First-principles data

We ran LAK on r2SCAN geometries on an O atom (bonded to 2 In and 2 Ga; to 1 In and 2 Ga without the defect; 3.44 Å from the defect) at an O vacancy (charge +2; the missing O was bonded to 2 In and 2 Zn; nearest metals Zn at 2.2 Å, In at 2.4 Å, In at 2.5 Å, Zn at 2.7 Å and Ga at 3.4 Å) in amorphous InGaZnO_x (In/Ga/Zn molar ratio 3/1/1) (remark: such values missed their lab check; a learned potential made the glass) and found that its nuclear quadrupole coupling constant C_Q of ¹⁷O is 2.38 MHz.

When the reaction Ir(EtCp)(cod)* → Ir(cyclo[C(CHCH3)CHCHCHCH])(cod)* + H* on Ir(111) precovered with 0.6 (EtCp) per nm² (1.61 nm² cell, cod: 1,5-cyclooctadiene) is calculated with harmonic transition-state theory on optB88-vdW//rev-vdW-DF2 (remark: the same calculation in rev-vdW-DF2 missed its lab check on clean surfaces' barriers; may be too fast, as any rise to the separated fragments isn't counted), the base-10 logarithm of the forward reaction rate constant in s⁻¹ at 200 °C is 3.3, the base-10 logarithm of the forward reaction rate constant in s⁻¹ at 300 °C is 5.0 and the base-10 logarithm of the forward reaction rate constant in s⁻¹ at 400 °C is 6.1.

We ran PBEsol ΔSCF on r2SCAN+rVV10 geometries on a Mo atom (in ClMo; bonded to Cl, and to 4 W of the surface) of the adsorbed product of the step MoCl3* → MoCl2* + Cl* (earlier: MoCl5 dissociates at its bond to Cl, then the fragment gives Cl to the face) on adsorbate-free W(110) (0.88 nm⁻² coverage) (remark: its lab check passed, but had no case like this; one Cl had left the Mo atom beforehand, which the equation doesn't show; its calibration, in a metal, may not carry over; the product may have lower forms; less sure for a transition metal in a compound) and found that its Mo 3d5/2 binding energy (referenced to the Fermi level, calibrated to one measured line) is 227.20 eV.

We ran HSE06 on r2SCAN geometries on an O atom (bonded to 1 Ga and 3 Zn at 1.85 to 2.09 Å) in amorphous gallium zinc oxide with an atomic Ga:Zn ratio of 1:5 (quenched structure 1, no defects) (remark: such values missed their lab check; a learned potential made the glass) and found that its nuclear quadrupole coupling constant C_Q of ¹⁷O is 1.61 MHz.

We ran r2SCAN+rVV10 on Fe(acac)3 adsorbed on hydroxylated α-Al2O3(0001), with 15.3 bridging OH per nm² (coverage 0.73 per nm², intact) and found that its O-H(surf)···O hydrogen bond length (shortest, H···O) is 2.04 Å, its maximum change in Fe–O bond length upon adsorption is 0.037 Å and its maximum change in C–O bond length upon adsorption is 0.011 Å.

We ran r2SCAN+rVV10 on polar orthorhombic (Pca21) ZrO2 with In on 3.12% of the cation sites and Ta on 3.12% of the cation sites (stress-free, one quasi-random Zr30InTaO64 cell, uniform polarization reversal with oxygen crossing the cation planes, through Pbcm) and found that its average anion displacement during polarization switching, measured against the cations is 0.697 Å and its path-averaged effective charge of an anion is -2.03 e.

We ran r2SCAN-D4//ωB97X-D3(BJ) on the gas-phase dissociation Hdmpd → CH3CCHC(CH2)CH3 + CH3 (parent molecule: 2,4-dimethyl-1,3-pentadiene) (remark: not checked against measurements) and found that its ΔE_diss(0 K) is 3.65 eV.

When the gas-phase ion-pair formation e⁻ + AlMe(hfac) → Al(hfac)⁻ + CH3⁺ + e⁻ (hfac: hexafluoroacetylacetonato) is calculated with ωB97M-V//ωB97X-D3(BJ) (remark: not checked against measurements), the thermochemical threshold at 0 K is 10.51 eV.

We ran PBEsol ΔSCF on r2SCAN+rVV10 geometries on an In atom (in CH3In; bonded to C, and to 2 Si of the surface) of reacted InMe3 (split into CH3In (on Si) and 2 × CH3 (on Si)) on adsorbate-free Si(100) with buckled Si-Si dimers in a p(2×2) arrangement (0.85 nm⁻² coverage) (remark: not checked against measurements; other products may be lower) and found that its In 3d5/2 binding energy shift relative to In bonded to 3 C in gas-phase trimethylindium is -1.18 eV.

When the dissociative attachment process e + BCl2(NH2) → Cl⁻ + BCl(NH2) in the gas phase is calculated with ωB97M-V//ωB97X-D3(BJ) (remark: not checked against measurements), the thermochemical threshold at 0 K is 1.68 eV.

When the dissociation step *CH3C(CH)NC → *CH3CCH + *CN on the (111) facet of NiSi terminated by both Ni and Si is calculated with harmonic transition-state theory on RPBE//rev-vdW-DF2, the base-10 logarithm of the per-site reverse rate constant in s⁻¹ at 300 °C and unit coverages is -2.1.

When a Zn atom (bonded to 4 O; 2.91 Å from the defect) at interstitial H (charge -1; as a hydroxyl; nearest metals Zn at 2.6 Å, In at 2.7 Å, In at 2.8 Å, Zn at 2.9 Å and Zn at 2.9 Å) in amorphous indium zinc oxide with an atomic In:Zn ratio of 1:3 is calculated with HSE06 on r2SCAN geometries (remark: such values missed their lab check; a learned potential made the glass; it may ionize in a larger cell; metals trap two of the electrons, and in HSE06 such forms are almost never as stable as charge +1), the C_Q (e²qQ/h) of ⁶⁷Zn is -18.4 MHz.

When an O atom (bonded to 3 In at 2.11 to 2.15 Å) in a-InGaZnO4 (cooling rate 270 K/ps) (quenched structure 1, no defects) is calculated with LAK on r2SCAN geometries (remark: such values missed their lab check; a learned potential made the glass; the sign means little, as η is near 1), the nuclear quadrupole coupling constant C_Q of ¹⁷O is -4.17 MHz.

When a substitutional chromium impurity at the silicon site in Si2ON2 (disilicon dinitride oxide) (space group Cmc21) is calculated with DD-RSH-CAM (remark: this method missed its lab check on levels), the luminescence band width at 300 K for capture of an electron by the defect with charge 0 is 0.93 eV.

When the elementary step SiBr3CH3* + * → SiBr2CH3* + Br* on Mo3Si(110) with Si termination is calculated with rev-vdW-DF2 (remark: not checked against measurements; an adsorbed state has a lower form, perhaps behind a barrier), the reaction energy for separately adsorbed reactants and products is -1.31 eV.

We ran ωB97M-V/SMD//B3LYP-D4 on the second transition state in the aqueous cleavage of the Si-N bond of Si(OH)3-N(CH3)2 (a cluster model of SiCN) by water (helped by H3PO4) (3 further explicit waters, etchant at 1 mol/L, associative path; at this point: H transfer) and found that its Si-N WBO (bond to leaving group) is 0.40, its IAO atomic charge at the Si centre is 1.85 e and its intrinsic atomic orbital (IAO) charge of the departing nitrogen is -0.47 e.